Computed values

Co3Ag3Cu3InPd2 (P3m1) by MS2 (remark: doubtful: it includes the strain energy of another functional's geometry) => mixing enthalpy with respect to P3m1 CoAgCuIn and P3m1 CoAgCuPd -44.28 meV/atom